Simulation summary

HSE run on GaAs, Pd_i migration, path: the lowest for long-range travel, charge 0 (remark: a rival form or path lies close; an unconfirmed saddle; the same calculation in r2SCAN missed its lab check) finished: migration volume (positive if pressure raises the barrier) = -4.8 Å3, rate of change of the diffusion barrier with equibiaxial tensile strain in the (001) plane, lowest value over orientations = 24 meV/%, biaxial strain sensitivity of the activation energy for migration, (001) plane, tension positive, signed maximum over orientations = 26 meV/%, min. dE_m/dε over orientations (uniaxial stress ∥ [110], tensile ε > 0) = 3 meV/%, largest (most positive) strain coefficient of the migration energy among orientations, under uniaxial tension along [110] = 22 meV/%
HSE run on ZnO, Au_i migration, path: the lowest for long-range travel, charge +1 (remark: a rival form or path lies close; not checked against measurements) finished: migration volume (positive if pressure raises the barrier) = -0.3 Å3, strain derivative of the migration barrier for biaxial strain in the (001) plane (tensile positive) = -41 meV/%, min. dE_m/dε over orientations (uniaxial stress ∥ [100], tensile ε > 0) = -26 meV/%, largest (most positive) strain coefficient of the migration energy among orientations, under uniaxial tension along [100] = 2 meV/%
GGA-PBEsol run on Cu2O in Pn-3m, P migration by the interstitial mechanism, path: the lowest for long-range travel, charge +1 (remark: a rival form or path lies close; not checked against measurements) finished: migration volume (positive if pressure raises the barrier) = -8.9 Å3, rate of change of the diffusion barrier with equibiaxial tensile strain in the (001) plane, lowest value over orientations = -2 meV/%, biaxial strain sensitivity of the activation energy for migration, (001) plane, tension positive, signed maximum over orientations = 47 meV/%, min. dE_m/dε over orientations (uniaxial stress ∥ [110], tensile ε > 0) = -25 meV/%, largest (most positive) strain coefficient of the migration energy among orientations, under uniaxial tension along [110] = 25 meV/%
RPBE run on rock salt TaC, nickel–vacancy pair moving on the tantalum sublattice, path: the lowest for long-range travel (remark: a rival form or path lies close; not checked against measurements) finished: migration volume (positive if pressure raises the barrier) = 6.8 Å3, rate of change of the diffusion barrier with equibiaxial tensile strain in the (001) plane, lowest value over orientations = -294 meV/%, biaxial strain sensitivity of the activation energy for migration, (001) plane, tension positive, signed maximum over orientations = -154 meV/%, min. dE_m/dε over orientations (uniaxial stress ∥ [100], tensile ε > 0) = -145 meV/%, largest (most positive) strain coefficient of the migration energy among orientations, under uniaxial tension along [100] = -26 meV/%